Computed values

| compound | space group | functional | total magnetic moment per atom [μ_B/atom] |
|---|---|---|---|
| Ca2LaCu2GaO7 | Ima2, No. 46 | r2SCAN meta-GGA | 0.00 |